bilayer of H-MoSeTe (Se-Mo-Te from the bottom) with its upper layer shifted 1/6 of the cell's long diagonal from AbA AcA stacking, sites lettered from the bottom, anions in capitals, AbA BaB is at 1/3 | r²SCAN+rVV10 (remark: not checked against measurements) | stacking energy relative to AbA BaB: 52.78 meV per unit cell | interlayer distance between facing atomic planes: 3.746 angstrom | Δφ (electrostatic potential in vacuum, above minus below): 1448.4 mV
bilayer of H-MoSTe (S-Mo-Te from the bottom) on H-MoSTe (Te-Mo-S from the bottom) in AbA CbC stacking, sites lettered from the bottom, anions in capitals | LDA (remark: not checked against measurements; rough, as the gap is nearly or fully closed) | stacking energy relative to AbA BaB: -13.93 meV per unit cell | interlayer distance between facing atomic planes: 2.655 angstrom | ω_shear (rigid layers): 24.7 cm⁻¹ | out-of-plane rigid-layer mode frequency: 29.5 cm⁻¹
bilayer of H-WSeTe (Se-W-Te from the bottom) on H-WSeTe (Te-W-Se from the bottom) with its upper layer shifted 5/12 of the cell's long diagonal from AbA AcA stacking, sites lettered from the bottom, anions in capitals, AbA BaB is at 1/3 | r²SCAN+rVV10 (remark: not checked against measurements) | stacking energy relative to AbA BaB: 10.33 meV per unit cell | interlayer distance between facing atomic planes: 3.285 angstrom